the H3PO4-promoted hydrolytic cleavage of the Si(OH)2-NH bond (Si–N) in cyclic Si(OH)2NH(SiH2NH)3 (a cluster model for silicon nitride) in water (3 additional explicit H₂O, etchant at 1 mol L⁻¹, associative reaction path) was studied in ωB97M-V/SMD//B3LYP-D4 (remark: this method missed its lab check; ωB97M-V's Si-N barriers are far below those from measured etch rates), where its Gibbs energy barrier at 25 °C (largest rise from the reactants or any minimum reached first) equals 57.4 kJ/mol, its log10 of the Eyring rate per bond in s⁻¹ (25 °C, 1 mol/L of etchant) equals 2.7 and its log10 of the second-order Eyring rate constant per bond in L mol⁻¹ s⁻¹ (25 °C, dilute limit) equals 2.7. Within r2SCAN-D4/SMD//B3LYP-D4, the oxidation of the Ge–Sn bond in the GeSn cluster model GeH2(OH)-SnH3 by HO2⁻ in water (oxidation in a single elementary step, 1 molar etchant, 3 more waters included explicitly) (remark: this method missed its lab check) is found to have a Gibbs energy barrier at 25 °C (largest rise from the reactants or any minimum reached first) of 26.4 kJ/mol and a log10 of the Eyring rate per bond in s⁻¹ (25 °C, 1 mol/L of etchant) of 8.2. Within PBE0-D3(BJ)/SMD//B3LYP-D4, the aqueous reaction Si(OH)3-NH2 + F⁻ (Si–N cleavage, SiN_x cluster model) (2 additional explicit water molecules, 1 M etchant, associative pathway, not the lowest path found) (remark: this method missed its lab check; ωB97M-V's Si-N barriers are far below those from measured etch rates) is found to have a Gibbs energy barrier at 25 °C (largest rise from the reactants or any minimum reached first) of 38.4 kJ/mol. Within r2SCAN-D4/SMD//B3LYP-D4, NH4⁺-assisted cleavage by F⁻ of the Si–O bond in a Si(OSiH3)2(OH)-OSiH3 cluster representing SiO2 in water (explicit solvation by 3 extra waters, 1 molar etchant in preassociated form, associative channel) (remark: this method missed its lab check) is found to have a Gibbs energy barrier at 25 °C (largest rise from the reactants or any minimum reached first) of 63.7 kJ/mol and a log10 of the Eyring rate per bond in s⁻¹ (25 °C, 1 mol/L of preassociated etchant) of 1.6. Within r2SCAN-D4/SMD//B3LYP-D4, the aqueous cleavage of the Si-O bond of Si(OSiH3)2(CH3)-OSiH3 (a cluster model of a low-k organosilicate) by HF with HCl (3 further explicit waters, etchant at 1 mol/L, its parts already together, associative path) (remark: this method missed its lab check) is found to have a Gibbs energy barrier at 25 °C (largest rise from the reactants or any minimum reached first) of 76.2 kJ/mol and a log10 of the Eyring rate per bond in s⁻¹ (25 °C, 1 mol/L of preassociated etchant) of -0.6. Within ωB97M-V/C-PCM//B3LYP-D4, H3PO4 attack on an In(OH)2(H2O)-OIn(OH)2(H2O) cluster representing In2O3 with In–O bond rupture in aqueous medium (explicit solvation by 3 further H2O, 1 mol dm⁻³ etchant, mechanism in which the metal first coordinates the new ligand) (remark: this method missed its lab check; the metal has fewer neighbors than in many solids, so may react far more easily than its film; the metal may hold too few waters; ωB97M-V's barriers on metals are below measured ones; forms with a further bridge, which can be much lower, were left out) is found to have a Gibbs energy barrier at 25 °C (largest rise from the reactants or any minimum reached first) of 46.4 kJ/mol and a log10 of the Eyring rate per bond in s⁻¹ (25 °C, 1 mol/L of etchant) of 4.7. Si–Si bond cleavage by water in the Si cluster model Si(OH)3-SiH3 in the aqueous phase (associative mechanism in pure water, 4 extra explicit H2O, alternative to the lowest-energy path found) was studied in ωB97M-V/C-PCM//B3LYP-D4 (remark: this method missed its lab check), where its Gibbs energy barrier at 25 °C (largest rise from the reactants or any minimum reached first) equals 101.6 kJ/mol. Within ωB97M-V/SMD//B3LYP-D4, the aqueous cleavage of the Si-O bond of Si(OH)3-OSi(OH)3 (a cluster model of SiO2) by water (helped by NH3) (3 further explicit waters, etchant at 1 mol/L, associative path) (remark: this method missed its lab check) is found to have a Gibbs energy barrier at 25 °C (largest rise from the reactants or any minimum reached first) of 53.9 kJ/mol, a log10 of the Eyring rate per bond in s⁻¹ (25 °C, 1 mol/L of etchant) of 3.4 and a log10 of the second-order Eyring rate constant per bond in L mol⁻¹ s⁻¹ (25 °C, dilute limit) of 3.4. Within ωB97M-V/SMD//B3LYP-D4, aqueous-phase H2O2 oxidation of the Ge-H bond in the Ge(GeH3)2(OH)-H cluster model of Ge (oxidation in a single elementary step, 1 molar etchant, 3 more waters included explicitly) (remark: this method missed its lab check; B3LYP-D4 and ωB97M-V disagree, so the saddle may be misplaced; probably too high, as this functional overestimates saddles with a long O-O bond; ωB97M-V's barriers for Ge and SiGe are far above those from measured etch rates) is found to have a Gibbs energy barrier at 25 °C (largest rise from the reactants or any minimum reached first) of 153.7 kJ/mol, a log10 of the Eyring rate per bond in s⁻¹ (25 °C, 1 mol/L of etchant) of -14.1 and a log10 of the second-order Eyring rate constant per bond in L mol⁻¹ s⁻¹ (25 °C, dilute limit) of -14.1. Within LC-ωPBE-D3(BJ)/SMD//B3LYP-D4, the Ti–O bond-breaking reaction between OH⁻ and Ti(OH)3-OSi(OH)3 (titanium silicate in the cluster approximation) under aqueous conditions (hydrolytic pathway, 1 M etchant, 3 added explicit waters) (remark: this method missed its lab check; the vibrations don't confirm a saddle; the metal has fewer neighbors than in many solids, so may react far more easily than its film; the metal may hold too few waters; ωB97M-V's barriers on metals are below measured ones; forms with a further bridge, which can be much lower, were left out) is found to have a Gibbs energy barrier at 25 °C (largest rise from the reactants or any minimum reached first) of 41.2 kJ/mol and a log10 of the Eyring rate per bond in s⁻¹ (25 °C, 1 mol/L of etchant) of 5.6. Within ωB97M-V/SMD//B3LYP-D4, the aqueous cleavage of the Ga-P bond of GaCl2(H2O)-PH2 (a cluster model of GaP) by H3PO4 (3 further explicit waters, etchant at 1 mol/L, a path on which the metal first binds the new group) (remark: this method missed its lab check; the metal has fewer neighbors than in many solids, so may react far more easily than its film; the metal may hold too few waters; ωB97M-V's barriers on metals are below measured ones) is found to have a Gibbs energy barrier at 25 °C (largest rise from the reactants or any minimum reached first) of 49.9 kJ/mol and a log10 of the Eyring rate per bond in s⁻¹ (25 °C, 1 mol/L of etchant) of 4.1. Within r2SCAN-D4/SMD//B3LYP-D4, the aqueous cleavage of the Si-N bond of Si(NHSiH3)(NH2)2-NH2 (a cluster model of silicon nitride) by water (helped by H3PO4) (3 further explicit waters, etchant at 1 mol/L, an alternative to the lowest path found, associative path) (remark: this method missed its lab check; ωB97M-V's Si-N barriers are far below those from measured etch rates) is found to have a Gibbs energy barrier at 25 °C (largest rise from the reactants or any minimum reached first) of 30.0 kJ/mol. NH4⁺-assisted Si–O cleavage by aqueous HF2⁻ in the Si(OH)3-OSi(OH)3 model of SiO2 (explicit solvation by 3 extra waters, 1 molar etchant in preassociated form, associative channel) was studied in PBE0-D3(BJ)/SMD//B3LYP-D4 (remark: this method missed its lab check), where its Gibbs energy barrier at 25 °C (largest rise from the reactants or any minimum reached first) equals 47.6 kJ/mol and its log10 of the Eyring rate per bond in s⁻¹ (25 °C, 1 mol/L of preassociated etchant) equals 4.5. the aqueous cleavage of the Si-H bond of Si(OSiH3)2(SiH3)-H (a cluster model of silicon's native oxide) by water (pure water, 3 explicit water molecules added, via the associative pathway) was studied in ωB97M-V/SMD//B3LYP-D4 (remark: this method missed its lab check), where its Gibbs energy barrier at 25 °C (largest rise from the reactants or any minimum reached first) equals 95.6 kJ/mol and its log10 of the Eyring rate per bond in s⁻¹ (25 °C, in pure water) equals -4.0. the HF2⁻ pathway for Si–O cleavage of the SiO_xN_y model cluster Si(NH2)2(OH)-OSiH3 in water (3 additional explicit H₂O, etchant at 1 mol L⁻¹, associative reaction path) was studied in PBE0-D3(BJ)/SMD//B3LYP-D4 (remark: this method missed its lab check; probably overstates the barrier, as another protonated group would leave first), where its Gibbs energy barrier at 25 °C (largest rise from the reactants or any minimum reached first) equals 75.1 kJ/mol and its log10 of the Eyring rate per bond in s⁻¹ (25 °C, 1 mol/L of etchant) equals -0.4. HCl attack on an In(OH)2(H2O)-SbH2 cluster representing InSb with In–Sb bond rupture in aqueous medium (with 3 extra waters treated explicitly, 1 mol L⁻¹ preassembled etchant, metal first coordinates the incoming group) was studied in ωB97M-V/C-PCM//B3LYP-D4 (remark: this method missed its lab check; the metal has fewer neighbors than in many solids, so may react far more easily than its film; the metal may hold too few waters; ωB97M-V's barriers on metals are below measured ones), where its Gibbs energy barrier at 25 °C (largest rise from the reactants or any minimum reached first) equals 152.8 kJ/mol and its log10 of the Eyring rate per bond in s⁻¹ (25 °C, 1 mol/L of preassociated etchant) equals -14.0. the aqueous cleavage of the Si-C bond of SiF3-CH(SiH3)2 (a cluster model of SiC or SiCO) by water (3 further explicit waters, in pure water, an alternative to the lowest path found, associative path) was studied in PBE0-D3(BJ)/SMD//B3LYP-D4 (remark: this method missed its lab check), where its Gibbs energy barrier at 25 °C (largest rise from the reactants or any minimum reached first) equals 149.0 kJ/mol. the aqueous cleavage of the Si-O bond of Si(OH)-O at a corner of the cage Si4O6, whose other corners bear H (a cluster model of SiO2) by F⁻ (3 further explicit waters, etchant at 1 mol/L, associative path) was studied in PBE0-D3(BJ)/SMD//B3LYP-D4 (remark: this method missed its lab check), where its Gibbs energy barrier at 25 °C (largest rise from the reactants or any minimum reached first) equals 38.1 kJ/mol and its log10 of the Eyring rate per bond in s⁻¹ (25 °C, 1 mol/L of etchant) equals 6.1. Within PBE0-D3(BJ)/SMD//B3LYP-D4, the aqueous cleavage of the Si-C bond of Si(OH)2F-CH2SiH3 (a cluster model of SiC or SiCO) by HF2⁻ (3 further explicit waters, etchant at 1 mol/L, an alternative to the lowest path found, associative path) (remark: this method missed its lab check) is found to have a Gibbs energy barrier at 25 °C (largest rise from the reactants or any minimum reached first) of 143.7 kJ/mol. Within LC-ωPBE-D3(BJ)/SMD//B3LYP-D4, the aqueous oxidation of the Si-H bond of Si(SiH3)(NH2)(OH)-H (a cluster model of silicon with nitrogen) by peracetic acid (microsolvated by 3 additional H2O, c(etchant) = 1 mol/L, oxidation in multiple steps) (remark: this method missed its lab check; probably overstates the barrier, as another protonated group would leave first) is found to have a Gibbs energy barrier at 25 °C (largest rise from the reactants or any minimum reached first) of 69.9 kJ/mol and a log10 of the Eyring rate per bond in s⁻¹ (25 °C, 1 mol/L of etchant) of 0.6. the aqueous cleavage of the Hf-O bond of Hf(OH)2F-OHf(OH)3 (a cluster model of HfO2) by HCl (3 further explicit waters, etchant at 1 mol/L, its parts already together, a path on which the metal first binds the new group) was studied in ωB97M-V/C-PCM//B3LYP-D4 (remark: this method missed its lab check; the metal has fewer neighbors than in many solids, so may react far more easily than its film; the metal may hold too few waters; ωB97M-V's barriers on metals are below measured ones; forms with a further bridge, which can be much lower, were left out), where its Gibbs energy barrier at 25 °C (largest rise from the reactants or any minimum reached first) equals 69.3 kJ/mol and its log10 of the Eyring rate per bond in s⁻¹ (25 °C, 1 mol/L of preassociated etchant) equals 0.7. the aqueous oxidation of the Si-Si bond of Si(AsH2)(SiH3)(OH)-SiH3 (a cluster model of silicon with arsenic) by peracetic acid (3 further explicit waters, etchant at 1 mol/L, multistep oxidation) was studied in r2SCAN-D4/SMD//B3LYP-D4 (remark: this method missed its lab check), where its Gibbs energy barrier at 25 °C (largest rise from the reactants or any minimum reached first) equals 65.5 kJ/mol and its log10 of the Eyring rate per bond in s⁻¹ (25 °C, 1 mol/L of etchant) equals 1.3. Within LC-ωPBE-D3(BJ)/SMD//B3LYP-D4, the aqueous oxidation of the Si-H bond of Si(OSiH3)3-H (a cluster model of silicon's native oxide) by peracetic acid with HF (3 extra explicit H2O, preassociated etchant at 1 mol/L, multistep oxidation) (remark: this method missed its lab check) is found to have a Gibbs energy barrier at 25 °C (largest rise from the reactants or any minimum reached first) of 127.1 kJ/mol and a log10 of the Eyring rate per bond in s⁻¹ (25 °C, 1 mol/L of preassociated etchant) of -9.5. Within r2SCAN-D4/SMD//B3LYP-D4, the aqueous cleavage of the B-O bond of B(OH)F-OSi(OH)3 (a cluster model of borosilicate glass) by HF with H3O⁺ (3 further explicit waters, etchant at 1 mol/L, its parts already together, associative path) (remark: this method missed its lab check; rough, as its top isn't a saddle) is found to have a Gibbs energy barrier at 25 °C (largest rise from the reactants or any minimum reached first, even off the path) of 45.6 kJ/mol and a log10 of the Eyring rate per bond in s⁻¹ (25 °C, 1 mol/L of preassociated etchant) of 4.8.